At the r2SCAN level, Sr₂Cu₄AuSb₃ (P-4m2, tetragonal) shows a σ_abs/V for a small spherical nanoparticle in water at λ = 400–700 nm of 17 μm²/μm³ and a σ_abs/V for a small spherical nanoparticle in water at λ = 700–1350 nm of 8.0 μm²/μm³.
At the r2SCAN+rVV10 shifted to the HSE06 gap level, Ba₂FeSbS₅ (Pnma, orthorhombic) shows a computed blueshift of the absorption onset from the bandgap of 0.11 eV, a photon energy at which the direct absorption coefficient reaches 10 μm⁻¹ of 2.65 eV, an α_direct at λ = 589 nm of 0.00 per μm and an ideal solar conversion efficiency of a 0.5 micron thick PV cell without phonon-assisted absorption of 14.4 %.
According to r2SCAN, Cr₂TiSe₄ (Cm, monoclinic) has a mean Bader charge on chromium atoms of 1.17 e, a mean Bader charge on titanium atoms of 1.60 e and a mean Bader charge on selenium atoms of -0.99 e.
According to r2SCAN, Sr2TmNbO6 (Imm2) has a Tm 5d orbital occupancy per atom of 1.3, a VBM-referenced center of mass of the occupied Tm 5d partial DOS of -2.61 eV, a Nb 4d orbital occupancy per atom of 2.5, a VBM-referenced center of mass of the occupied Nb 4d partial DOS of -3.58 eV, an O 2p orbital occupancy per atom of 5.0 and a VBM-referenced center of mass of the occupied O 2p partial DOS of -1.90 eV.
At the r2SCAN shifted to the HSE06 gap level, K₄Nb₂O₇ (C2/m, monoclinic) shows a photon energy at which the direct absorption coefficient reaches 1 μm⁻¹ of 5.95 eV, a computed blueshift of the absorption onset from the bandgap of 0.43 eV, a photon energy at which the direct absorption coefficient reaches 10 μm⁻¹ of 6.19 eV, an α_direct at λ = 589 nm of 0.00 per μm and an ideal solar conversion efficiency of a 0.5 micron thick PV cell without phonon-assisted absorption of 0.0 %.
At the r2SCAN level, Ca₂MgAu₄Al₃ (P-4m2, tetragonal) shows an ε_1 at 633 nm of -15 and an imaginary part of the dielectric function at 633 nm of 13.
At the r2SCAN shifted to the HSE06 gap level, Ba₂(BO₃)I (P-3m1, trigonal) shows a long-wavelength refractive index of 1.80, an ion-clamped dielectric constant of 3.24, a RI at 589 nm of 1.83, an optical anisotropy Δn in the long-wavelength limit of 0.024, a double refraction for 589 nm light of 0.025 and an Abbe number of 38.
At the r2SCAN+rVV10 level, Zr₂Te₃ (C2/c, monoclinic) shows a mean Bader charge on zirconium atoms of 1.61 e and a mean Bader charge on tellurium atoms of -1.07 e.
At the r2SCAN+U level, K3Li2VF8 (P-3m1) shows a net magnetization of 0.14 μ_B/atom.
At the r2SCAN+rVV10 level, KGaTe3 (P1) shows an average volume per atom of 37.7 Å^3/atom.
At the r2SCAN level, Ca₅AgZn₄ (P4/mmm, tetragonal) shows a bare plasma frequency ω_pl of 5.64 eV, an RMS Fermi velocity of 6.89 ×10⁵ m/s, a λ × ρ_0 of 11.6 ×10⁻¹⁶ Ω m², a smallest intraband plasma frequency of 5.42 eV, a highest plasma frequency ω_p in any direction of 5.75 eV and a ρ_0λ along the best axis of 11.0 ×10⁻¹⁶ Ω m².
According to r2SCAN+rVV10, TlGdSiS₄ (P2₁, monoclinic) has an E above hull of 0.0 meV/atom, an atomization energy per atom of 4.75 eV per atom, a calculated density of 5.04 g/cm³ and a formation enthalpy with spin-orbit coupling of -1.332 eV per atom.
At the r2SCAN level, Rh₃Si (Pnma, orthorhombic) shows a width of the hyperbolic region of 0.00 eV and an avg. Im ε_inter for λ from 800 to 2500 nm of 65.
According to r2SCAN, Ca₂CuZn₃Ge₄ (P-4m2, tetragonal) has a mean Ca Bader volume of 14.3 Å3, a mean Cu Bader volume of 15.9 Å3, a mean Zn Bader volume of 16.5 Å3 and a mean Ge Bader volume of 23.1 Å3.
According to r2SCAN, K₂LaBiO₄ (P2/m, monoclinic) has a m_e*[010] of 0.30 mₑ, an electron effective mass m_e* at 3° to [101] of 0.79 mₑ and an electron effective mass along [10−1] of 8.7 mₑ.
At the r2SCAN level, SrMn5P3 (Cmcm) shows a highest spin moment in any atom-centred sphere of 3.45 Bohr magnetons and an energy of the most stable non-altermagnetic spin configuration with respect to the most stable altermagnetic one of -69 meV per magnetic atom.